Computed values

- gaseous Si(NH2)2⁺, doublet, cation of: diamidosilicon: ωB97X-D3(BJ) center–ligand internuclear distance R(Si–N) 1.650 angstrom, N–Si–N angle 121 degrees
- intermediate of the gas-phase reaction Zr(N(CH3)2)4 + cyclo[NHSiH2NHSiH2] → Zr(NHSiH2NHSiH2N(CH3)2)(N(CH3)2)3, singlet, with both the old and the new bonds; second reactant: a molecular model of a silazane ring of two Si; surface modeled: silicon nitride: ωB97X-D3(BJ) r_Si–N (bond formed during the reaction) 1.96 angstrom, MBO(Si–N) for the bond formed during the reaction 0.69
- sixth intermediate in the aqueous cleavage of the Si-N bond of Si(NH2)3-N(CH3)SiH3 (a cluster model of SiCN) by water (helped by H3PO4), 3 further explicit waters, etchant at 1 mol/L, associative path; at this point: adduct: B3LYP-D4/C-PCM internuclear distance of the scissile Si–N bond to the leaving group 1.717 angstrom, Si–O bond distance (new bond) 1.647 angstrom, angle between the newly bound group and the leaving group at the reaction center 126 degrees
- fourth transition state in the aqueous cleavage of the Si-N bond of SiF3-NHSiH3 (a cluster model of silicon nitride) by H3PO4 with H3O⁺, 3 further explicit waters, etchant at 1 mol/L, its parts already together, associative path; at this point: Si-N breaks and H transfer: B3LYP-D4/C-PCM internuclear distance of the scissile Si–N bond to the leaving group 3.293 angstrom, magnitude of the imaginary wavenumber 43 cm^-1
- the first transition state in the aqueous cleavage of the Si-N bond of Si(CH2SiH3)(OH)2-NHSiH3 (a cluster model of SiCN) by acid hydrolysis with H3O⁺, 3 further explicit waters, etchant at 1 mol/L, associative path; at this point: Si-O forms: B3LYP-D4/C-PCM internuclear distance of the scissile Si–N bond to the leaving group 1.892 angstrom, magnitude of the imaginary wavenumber 91 cm^-1, bond-forming Si–O distance 2.358 angstrom, ∠(incoming group···central atom–leaving group) 173 degrees
- second transition state (TS2) for breaking the Si-N bond of the Si3N4 model cluster Si(NH<sub>2</sub>)(OH)<sub>2</sub>-NHSiH<sub>3</sub> with H<sub>3</sub>PO<sub>4</sub> in water, 3 further explicit waters, etchant at 1 mol/L, associative path; at this point: H transfer: B3LYP-D4/C-PCM internuclear distance of the scissile Si–N bond to the leaving group 1.805 angstrom, magnitude of the imaginary wavenumber 976 cm^-1
- sixth transition state in the aqueous cleavage of the Si-N bond of Si(OSiH3)(NH2)2-NHSiH3 (a cluster model of silicon oxynitride) by HF with H3O⁺, 3 further explicit waters, etchant at 1 mol/L, its parts already together, associative path; at this point: Si-N breaks: B3LYP-D4/C-PCM internuclear distance of the scissile Si–N bond to the leaving group 2.827 angstrom, magnitude of the imaginary wavenumber 74 cm^-1
- the second transition state in the aqueous cleavage of the Si-N bond of Si(OH)2-NH in the ring Si(OH)2NH(SiH2NH)3 (a cluster model of silicon nitride) by H3PO4, 3 further explicit waters, etchant at 1 mol/L, associative path; at this point: Si-N breaks: B3LYP-D4/C-PCM internuclear distance of the scissile Si–N bond to the leaving group 2.628 angstrom, magnitude of the imaginary wavenumber 88 cm^-1
- fourth intermediate in the aqueous cleavage of the Si-N bond of Si(NH2)3-NH2 (a cluster model of silicon nitride) by water (helped by HF), 3 further explicit waters, etchant at 1 mol/L, associative path; at this point: adduct: B3LYP-D4/C-PCM internuclear distance of the scissile Si–N bond to the leaving group 1.776 angstrom, Si–O bond distance (new bond) 1.748 angstrom, angle between the newly bound group and the leaving group at the reaction center 95 degrees
- second transition state in the aqueous cleavage of the Si-N bond of SiF3-N(SiH3)2 (a cluster model of silicon nitride) by water (helped by NH4⁺), 3 further explicit waters, etchant at 1 mol/L, associative path; at this point: H transfer: B3LYP-D4/C-PCM internuclear distance of the scissile Si–N bond to the leaving group 1.735 angstrom, magnitude of the imaginary wavenumber 473 cm^-1
- the first intermediate in the aqueous cleavage of the Si-N bond of Si(NH2)F2-NHSiH3 (a cluster model of silicon nitride) by F⁻, 3 further explicit waters, etchant at 1 mol/L, associative path; at this point: adduct: B3LYP-D4/C-PCM internuclear distance of the scissile Si–N bond to the leaving group 1.725 angstrom, Si–O bond distance (new bond) 1.862 angstrom, angle between the newly bound group and the leaving group at the reaction center 89 degrees
- transition state of the gas-phase reaction Si(CH3)3(N(CH3)2) + SiH(OSiH3)3 → SiH(CH3)3 + Si(OSiH3)3(N(CH3)2), singlet path; second reactant: a molecular model of a hydride; surface modeled: silica: ωB97X-D3(BJ) r(Si–N) for the bond being formed 1.82 angstrom, BO_Mayer(Si–N) of the forming bond 0.86